Simulation summary

We ran r2SCAN+rVV10 on C30H28Cu2N6O12 (P-1, no. 2) and found that its energy above hull is 185 meV/atom, its cohesive energy is 5.08 eV/atom and its density is 1.89 g/cm³.